DFT (LDA) gives a (10-10)-oriented film of cadmium(II) selenide (thickness ≈ 11 Å, S substituted for the outermost Se) an E_vac − E_VBM of 5.97 eV.
DFT (r2SCAN) gives a sheet of TiS3 a lattice constant a of 3.416 Å, a b lattice parameter of 5.038 Å, a mean NN distance of 2.245 Å, a height difference Δz between the highest and lowest atoms of 5.664 Å and an average distance from Ti to its 8 nearest neighbors of 2.528 Å.
PET-OMAD-S (machine-learned potential) gives Sr3Zn6Sb2As4 (C2/m, monoclinic) a compression modulus of 54 GPa.
DFT (r2SCAN) gives the (0 0 1) surface of Li2MnCoAs2 (P-4m2, tetragonal) (18.7-Å-thick slab) an electronic DOS in a window of about ±0.2 eV centered on the Fermi energy of 0.477 states/eV per atom, a near-EF spin polarization of 18.48 % and a largest local magnetic moment (spin contribution) of 3.459 μB.
PET-OMAD-S (machine-learned potential) predicts that a 2D slab of Zn3Si2GeS9 has an E_f of -0.47 eV per atom.
AM05 predicts that MnRh2Pd2In (Pm) has an electronic DOS in a window of about ±0.4 eV centered on the Fermi energy of 0.900 states/eV per atom, a near-EF spin polarization of 25.03 % and a largest local magnetic moment (spin contribution) of 3.491 μB.
PET-OMat-S (machine-learned potential) gives LiAuSn2 (P-3m1) an E_f of -0.29 eV per atom.
DFT (PBE) predicts that neutral antisite selenium on the germanium sublattice (next to 2 S and 1 Se) in a sheet of ordered GeS0.5Se0.5 (vs. pure elements, 32 atoms/cell) (remark: doubtful: it includes the strain energy of another functional's geometry) has a defect formation enthalpy ΔHf of 1.80 eV.
DFT (r2SCAN) predicts that the (11-20) surface of SnGeSeTe (R3m, rhombohedral) (6.3-Å-thick slab) has an electron affinity χ of 4.19 eV.
DFT (r2SCAN) gives a neutral tungsten-site vacancy in WMoGe2Si2 (Cmmm, orthorhombic) (vs. pure elements, 36 atoms/cell) a defect formation enthalpy ΔHf of 2.39 eV.
SevenNet-l3i5 (machine-learned potential) gives the (0 0 1) surface of CoNiB2 (P2_1/m, monoclinic) (16.0-Å-thick slab) a surface energy σ of 2.02 J m⁻².
RPBE gives antifluorite dimagnesium silicide (remark: doubtful: it includes the strain energy of another functional's geometry) an E_f of -0.15 eV per atom. As measured, it has a formation enthalpy of -63.59 kJ/mol (cubic).
DFT (PBEsol) gives the (1 1 0) surface of Nb3MoCo2 (Fmm2, orthorhombic) (8.5-Å-thick slab) an electronic DOS in a window of about ±0.2 eV centered on the Fermi energy of 1.155 states/eV per atom.
RPBE gives the (1 1 0) surface of aluminium antimonide (F-43m, cubic) (13.1-Å-thick slab) an electron affinity χ of 4.18 eV. In experiments on the (110) surface of AlSb (F-43m), the electron affinity is 3.65 eV (single crystal, (110) face, photoelectric threshold minus gap).
vdW-DF gives a substitutional arsenic impurity at the sulfur site (site 1 of 2) in 4H-tin(IV) sulfide (substituted fraction x = 1/16) (remark: doubtful) a cell spin magnetic moment of 0.375 μB and a largest local magnetic moment (spin contribution) of 0.169 μB.
DFT (PBEsol) gives Co3Ni (P4/mmm) an electronic DOS in a window of about ±0.2 eV centered on the Fermi energy of 1.087 states/eV per atom, an avg. Fermi velocity vF of 3.060 10⁵ m/s, a near-EF spin polarization of -72.10 %, a G_Hill of 112.0 GPa, a Young's modulus E in the Hill approximation of 290.5 GPa and a C11 of 430.4 GPa.